Au6NiBi (space group #123) by PBEsol => minimum optical phonon frequency ω_min at the Γ point (imaginary modes negative) 26.80 cm-1